Calculated properties

When tetragonal MgCu2GeTe4 (I-42m, no. 121) (P = 4 GPa) is calculated with HSE06, the volume is 26.7 Å³ per atom. We ran LDA on orthorhombic ordered Cs2AuSb0.5As0.5 (Amm2, no. 38) and found that its ΔHf is -0.57 eV/atom.